First-principles data

ordered Cd0.5Zn0.5Te (P-4m2), +2.4% biaxial strain parallel to (110), zero out-of-plane strain
functional: DFT (r2SCAN)
lowest Γ-point phonon frequency excluding acoustic modes (imaginary reported as negative): 47.61 cm⁻¹

ordered Ga0.5Al0.5Sb (R3m), (0001)-plane biaxial strain: +1.5%
functional: DFT (PBE)
lowest Γ-point phonon frequency excluding acoustic modes (imaginary reported as negative): 45.84 cm⁻¹

CdInGaS4 (P222)
functional: PBEsol+D3(BJ)
lowest Γ-point phonon frequency excluding acoustic modes (imaginary reported as negative): 57.91 cm⁻¹

ordered Ta0.5Nb0.5C (P4/mmm)
functional: WC
lowest Γ-point phonon frequency excluding acoustic modes (imaginary reported as negative): 183.3 cm⁻¹

ScBN2 (R3m)
functional: MACE-MPA-0 (machine-learned potential)
lowest Γ-point phonon frequency excluding acoustic modes (imaginary reported as negative): 151.9 cm⁻¹

YAuOTe (P3m1)
functional: MACE-MPA-0 (machine-learned potential)
lowest Γ-point phonon frequency excluding acoustic modes (imaginary reported as negative): 10.04 cm⁻¹

anduoite (ruthenium diarsenide), uniaxial [010] strain of +0.5%
functional: DFT (PBEsol)
lowest Γ-point phonon frequency excluding acoustic modes (imaginary reported as negative): 128.8 cm⁻¹

PdPt5GeSi5 (Pmm2)
functional: MACE-MPA-0 (machine-learned potential)
lowest Γ-point phonon frequency excluding acoustic modes (imaginary reported as negative): 43.38 cm⁻¹

NiPd (P-3m1)
functional: SevenNet-l3i5 (machine-learned potential)
lowest Γ-point phonon frequency excluding acoustic modes (imaginary reported as negative): 38.97 cm⁻¹

Cd4MnTe5 (Imm2)
functional: MACE-MPA-0 (machine-learned potential)
lowest Γ-point phonon frequency excluding acoustic modes (imaginary reported as negative): 28.00 cm⁻¹

ordered Cd0.25Hg0.75S0.25Te0.75 (Pmm2)
functional: DFT (r2SCAN)
lowest Γ-point phonon frequency excluding acoustic modes (imaginary reported as negative): 15.61 cm⁻¹

LiIn2Sn (Fm-3m)
functional: rev-vdW-DF2
lowest Γ-point phonon frequency excluding acoustic modes (imaginary reported as negative): 77.05 cm⁻¹

Rh2InGe3 (Fmm2)
functional: PET-MAD-S 1.6 (machine-learned potential)
lowest Γ-point phonon frequency excluding acoustic modes (imaginary reported as negative): 76.31 cm⁻¹

ordered W0.25Mo0.75O3 (Pm), (001)-plane biaxial strain: +2.4%
functional: r2SCAN+rVV10
lowest Γ-point phonon frequency excluding acoustic modes (imaginary reported as negative): 51.48 cm⁻¹

CuGaSn2O6 (Pmm2)
functional: MACE-MPA-0 (machine-learned potential)
lowest Γ-point phonon frequency excluding acoustic modes (imaginary reported as negative): -154.7 cm⁻¹

AlB2N3 (Cm)
functional: DFT (PBE)
lowest Γ-point phonon frequency excluding acoustic modes (imaginary reported as negative): 158.0 cm⁻¹
mean electronic dielectric constant ε∞: 4.822